Formula  Case  Functional  Remark  Result
WCl6 on the (110) surface of tungsten  -  r²SCAN+rVV10//rev-vdW-DF2  the same calculation in rev-vdW-DF2 missed its lab check; some starts fell apart, so it may be short-lived  adsorption energy (negative if bound) -3.80 eV; formation energy (against W(s), HCl(g) and H2(g)) -4.95 eV
elementary step O2* → 2O* on Rh(111) in the presence of 1.9 acac* per nm²  1.57 nm² cell, acac: acetylacetonate  optB88-vdW//rev-vdW-DF2  the same calculation in rev-vdW-DF2 missed its lab check on clean surfaces' barriers  activation barrier from the adsorbed reactant 0.07 eV; reverse activation barrier from the separately adsorbed products 2.56 eV
native oxide of tungsten, modeled as amorphous WO3 with 4.1 OH per nm²  reaction [C4H12NSi]H* + Ru(EtCp)2 → [C4H12NSi]Ru(EtCp)* + EtCpH (Ru(EtCp)2 = bis(ethylcyclopentadienyl)ruthenium) at a full inhibitor layer of bis(dimethylamino)dimethylsilane (bound by SiMe2(NMe2)2 + 2 H* → SiC4H13N* + C2H7N; 2.0 per nm²), less one molecule per cell,, A = 1.46 nm², P = 10 Pa  transition-state theory on optB88-vdW//r²SCAN+rVV10  not checked against measurements; one patch of a glass that a learned potential made; with estimated vibrations  log10 of the rate constant of the reaction from the adsorbed state in s⁻¹ (250 °C) -20.0
SiI3OC(CH3)(CHC(CH3)(O)) adsorbed at the Co/Si-terminated (100) face of CoSi  -  optB88-vdW//rev-vdW-DF2  the same calculation in rev-vdW-DF2 missed its lab check; a lower, chelated state may have been missed  adsorption energy (negative if bound) -2.83 eV; formation energy (against CH4(g), H2O(g), SiH4(g), HI(g) and H2(g)) -0.13 eV